DFT results

r²SCAN+rVV10 run on Sr4BiSbTe (space group I212121), (112) surface (remark: may be polar) finished: surface energy γ = 0.69 J/m^2